Computed values

Within rev-vdW-DF2, a (010) film of SrYAuSe₃ (thickness: approx. 8 Å, indexing: ordered cell, substitution: Te for outermost Se) is found to have an ionization potential of 5.20 eV.